[DFT-HSE06] Te4V (space group Cccm, No. 66), neutral vanadium vacancy (Vac(V)), 30-atom cell, V-rich (remark: doubtful: it includes the strain energy of another functional's geometry): formation energy E_f = 1.7 eV
[DFT-r2SCAN] LaIr2In2 (space group I4/mmm): DOS near E_F (about ±0.2 eV) = 0.708 states/eV per atom
[SG4] L11 CuPt, Ge substitutional on Pt (GePt), 1 in 16 (remark: doubtful: it includes the strain energy of another functional's geometry): substitutional energy = 0.1 eV
[DFT-PBEsol] silver nickelate, (001)-cut slab, about 7 Å thick (on the ordered crystal's own axes), with Au for the outermost Ag: DOS near E_F (about ±0.2 eV) = 0.314 states/eV per atom, spin polarization near E_F = 20.27 %, largest atomic spin magnetic moment = 0.707 μ_B
[SCAN] orthorhombic Ba2SiO4 (space group Pnma), Rb substituting for Ba (7-fold site), 1 in 8: theoretical largest energy gap near the Fermi level = 5.294 eV, theoretical ε(lowest unoccupied) − ε(highest occupied) = 0.000 eV
[DFT-PBEsol] Ni3SbSn2 (space group Cmcm, No. 63): frequency of the lowest Γ-point optical mode (negative values denote imaginary frequencies) = 81.94 cm^-1
[DFT-HSE06] Sb2SiV4 (space group I4/mcm, No. 140), (101)-oriented surface, 6.3 Å film: theoretical band gap = 0.0 eV
[SCAN+rVV10] Ba2InTe4 (space group P21/m), (100) surface, 7.8 Å film (remark: doubtful: it includes the strain energy of another functional's geometry): surface energy σ = 0.5 J m⁻²
[DFT-r2SCAN] Ir2Si (space group Pnma, No. 62), Li substitutional on Si (LiSi), 1 in 8: DOS near E_F (about ±0.4 eV) = 0.442 states/eV per atom
[EAM (force field)] AlW2 (space group P-3m1, No. 164): elastic modulus C44 = 58.66 GPa, VRH Poisson's ratio = 0.341, v_L (polycrystal) = 4.878 km/s, transverse acoustic velocity v_T in polycrystalline form = 2.395 km/s, Θ_D (elastic) = 311.0 K
[DFT-HSE06] Co4IrZr (space group F-43m, No. 216), neutral Ir vacancy (VIr), 24-atom cell: DOS near E_F (about ±0.4 eV) = 0.377 states/eV per atom, spin polarization near E_F = 5.11 %, total spin moment per cell = 28.52 μ_B, largest atomic spin magnetic moment = 2.035 μ_B
[DFT-r2SCAN] In2PdZr (space group P4/mmm, No. 123), neutral In self-interstitial (In(i)), 32-atom cell: DOS near E_F (about ±0.4 eV) = 0.417 states/eV per atom
[DFT-HSE06] Ag13AlGa12O26 (space group R-3, No. 148): lattice parameter along the a axis = 10.78 angstrom, lattice parameter c = 18.54 angstrom
[DFT-PBEsol] Au13Cu2 (space group P-1, No. 2): DOS near E_F (about ±0.4 eV) = 0.300 states/eV per atom
[DFT-r2SCAN] N2Nb3 (space group R-3c, No. 167), (10-11)-oriented surface, 6.5 Å film: DOS near E_F (about ±0.2 eV) = 0.562 states/eV per atom
[DFT-PBEsol] CoSc3Zn2 (space group P4/mmm, No. 123): DOS near E_F (about ±0.4 eV) = 0.763 states/eV per atom, spin polarization near E_F = -0.47 %, largest atomic spin magnetic moment = 0.242 μ_B
[DFT-PBEsol] CaP2Zr (space group R3m, No. 160) (remark: without LO-TO splitting): highest-frequency Γ mode without LO–TO splitting = 330 cm^-1
[DFT-PBEsol] Co7FeNi2 (space group P3m1, No. 156), Zn substitutional on Co (ZnCo) (site 3 of 7), 3.57% Zn: DOS near E_F (about ±0.4 eV) = 1.029 states/eV per atom, spin polarization near E_F = -47.22 %, total spin moment per cell = 57.28 μ_B, largest atomic spin magnetic moment = 2.284 μ_B
[DFT-r2SCAN] CrRh5 (space group Cmmm, No. 65), (010)-oriented surface, 16.8 Å film: DOS near E_F (about ±0.2 eV) = 1.101 states/eV per atom, spin polarization near E_F = 24.62 %, largest atomic spin magnetic moment = 2.694 μ_B
[DFT-HSE06] GaInK2Te4 (space group I-4, No. 82) (remark: doubtful: two programs disagree under PBEsol): lattice parameter c = 9.920 angstrom
[PET-OMAD-S (machine-learned potential)] Al2AsGaIn2P4 (space group Imm2, No. 44): ΔH_f = -0.4 eV/atom
[r2SCAN+rVV10] Hf2NiSi2 (space group C2/m): cell volume per atom = 15 A^3/atom
[DFT-PBEsol] AsIn2N8PZn4 (space group Pm, No. 6): bulk modulus = 167 GPa
[DFT-HSE06] Pt2RhRu5 (space group P3m1, No. 156), (11-20)-oriented surface, 4.1 Å film: DOS near E_F (about ±0.2 eV) = 0.946 states/eV per atom
[DFT-PBEsol] Mo2TaW (space group P4/mmm, No. 123), (110)-oriented surface, 9.0 Å film: surface energy σ = 3.2 J m⁻²
[HISS] MgTaRh2 (space group I4/mmm), (100) surface, 4.2 Å film: vacuum work function = 4.3 eV
[DFT-PBEsol] CoGeMg (space group P4/nmm, No. 129), (100)-oriented surface, 5.8 Å film: DOS near E_F (about ±0.2 eV) = 0.907 states/eV per atom
[HSEsol] TiGa2 (space group I41/amd): DOS near E_F (about ±0.4 eV) = 0.297 states/eV per atom
[DFT-PBEsol] Cs2F4O2Te (space group C2/m, No. 12) (remark: without LO-TO splitting): highest-frequency Γ mode without LO–TO splitting = 807 cm^-1
[AM05] CaGeSr (space group P-62m, No. 189), (10-10)-oriented surface, 6.9 Å film (remark: doubtful: it includes the strain energy of another functional's geometry): surface energy σ = 0.8 J m⁻²
[MACE-MPA-0 (machine-learned potential)] AgLaY4 (space group P4/mmm, No. 123): ΔH_f = -0.1 eV/atom
[MACE-MPA-0 (machine-learned potential)] B2Rh5Sc2Zn (space group P4/mbm, No. 127), Ga substitutional on B (GaB), 1 in 8: substitutional energy = 1.2 eV